DFT results

With r²SCAN+rVV10//rev-vdW-DF2, we obtain for the reaction CH2CCH* → CH2C* + CH* on Al-terminated θ-CuAl2(001) (remark: the same calculation in rev-vdW-DF2 missed its lab check) a barrier height from the adsorbed reactant to the transition state of 1.93 eV.